Q: What does r2SCAN+rVV10 with HSE06 band edges give for the R-3m SrNiF6(10-10)/Fm-3m LaP(100) interface?
A: The valence band offset E_v(SrNiF6) − E_v(LaP) is -3.52 eV and the conduction band offset E_c(SrNiF6) − E_c(LaP) is 0.24 eV.

Q: What does r2SCAN+rVV10 give for Fd-3m HfW2(111) on a Pnnm FeSe2(010) substrate?
A: The shortest nearest-neighbour distance across the interface is 2.43 Å and the interfacial dipole is -1.18 eV.